First-principles data

PBE predicts that Na2CuF4 (space group P21/c) has a heat of formation of -2.24 eV per atom.